1. CaFe4Al8 [I4/mmm]: r²SCAN average net Bader charge per Ca atom 1.28 e, average net Bader charge per Fe atom -1.76 e, average net Bader charge per Al atom 0.72 e